DFT results

Cr2TiSe4 (Cm) by DFT (r2SCAN) => shear modulus 35.8 GPa, Young's modulus 91.2 GPa, Poisson ratio 0.27, density 5.46 g/cm³, hydrostatic bulk modulus 67.0 GPa, universal anisotropy index 0.15
Co3RhPt4 (Pmma) by DFT (r2SCAN) => plasma frequency 4.32 eV, rms Fermi velocity 3.55 ×10⁵ m/s, resistivity times mean free path 11.2 ×10⁻¹⁶ Ω m², lowest plasma frequency 3.45 eV, highest plasma frequency 5.16 eV, resistivity times mean free path along best axis 8.22 ×10⁻¹⁶ Ω m²
RhAl4Ge (I41/amd) by DFT (r2SCAN) => colour CIELAB (L*) 76, colour CIELAB (a*) 1, colour CIELAB (b*) -5, colour CIELAB (C*) 5
Y6Zn5Si (Cmmm) by DFT (r2SCAN) => unscreened plasma energy of free electrons 2.85 eV, least unscreened plasma energy over polarisations 2.47 eV, lowest plasmon 13.20 eV, sunlight absorbed by an opaque piece 46 %, daylight through a 10 nm film 23 %, width of hyperbolic range 0.00 eV